First-principles data

* Y₂NiZn₇ intermetallic in P4̄m2, neutral native zinc interstitial, 30-atom supercell, referenced to the pure elements: OFR2 (remark: doubtful: it includes the strain energy of another functional's geometry) defect formation enthalpy ΔH_f 0.40 eV
* 6H-ZnS in P6₃mc, neutral zinc-site vacancy (site 1 of 3), Zn-rich limit, 36-atom supercell: LDA (remark: doubtful: it includes the strain energy of another functional's geometry) defect formation enthalpy ΔH_f 4.31 eV
* Zn₂GeSiN₄ in Pm, neutral zinc-site vacancy (4-fold site), 32-atom supercell, referenced to the pure elements: PET-OMat-S (machine-learned potential) defect formation enthalpy ΔH_f 3.99 eV
* YbBi₂O₄I in P4/mmm, neutral ytterbium-site vacancy, 32-atom supercell, referenced to the pure elements: r2SCAN defect formation enthalpy ΔH_f 12.13 eV
* alpha-cristobalite GeO2 in P41212, neutral H interstitial, 24-atom cell, O-rich: r2SCAN defect formation enthalpy ΔH_f 1.79 eV
* YNi4Cu8 in C2/m, neutral Cu vacancy (10-fold site), 26-atom cell, from the pure elements: HSE06 (remark: doubtful: it includes the strain energy of another functional's geometry) defect formation enthalpy ΔH_f 1.17 eV
* Zr3PdAu2Zn3 in P-62m, neutral H interstitial, 27-atom cell, from the pure elements: HSE06 (remark: doubtful: it includes the strain energy of another functional's geometry) defect formation enthalpy ΔH_f -0.09 eV
* Ba4PtAg2 in P-1, neutral Ag-on-Pt antisite, 35-atom cell, from the pure elements: MACE-MPA-0 (machine-learned potential) defect formation enthalpy ΔH_f 1.40 eV
* NbFe8Al3 in P3m1, neutral Fe vacancy (site 4 of 4), 36-atom cell, from the pure elements: MS-B86bl (remark: doubtful: it includes the strain energy of another functional's geometry) defect formation enthalpy ΔH_f 1.88 eV
* InAl₃P₃As in R3m, neutral antisite indium on the phosphorus sublattice (next to 1 Al and 3 In), 32-atom supercell, referenced to the pure elements: HSE06 (remark: doubtful: it includes the strain energy of another functional's geometry) defect formation enthalpy ΔH_f 3.35 eV
* lanthanum hafnium rhodium germanide La₂HfRh₄Ge₃ in P4̄m2, neutral rhodium-site vacancy (site 2 of 3), 30-atom supercell, referenced to the pure elements: r2SCAN defect formation enthalpy ΔH_f 2.20 eV
* La₂YPt₂ intermetallic in P4/mbm, neutral oxygen at an interstitial site, 30-atom supercell, referenced to the pure elements: vdW-DF-C09 (remark: doubtful: it includes the strain energy of another functional's geometry) defect formation enthalpy ΔH_f -6.11 eV
* TiIrAl₃ intermetallic in Pm3̄m, neutral iridium-site vacancy, 30-atom supercell, referenced to the pure elements: LDA (remark: doubtful: it includes the strain energy of another functional's geometry) defect formation enthalpy ΔH_f 3.63 eV
* magnesium hafnium titanium oxide MgHfTi₂O₇ in C2, neutral native titanium interstitial, 33-atom supercell, referenced to the pure elements: HSE06 defect formation enthalpy ΔH_f 0.77 eV
* Sc5Ag4In in P4/mmm, neutral Ag vacancy (site 2 of 2), 40-atom cell, from the pure elements: PBEsol defect formation enthalpy ΔH_f 1.54 eV
* SrPd₃Au₂ intermetallic in P6/mmm, neutral native strontium interstitial, 36-atom supercell, referenced to the pure elements: PBEsol defect formation enthalpy ΔH_f -0.17 eV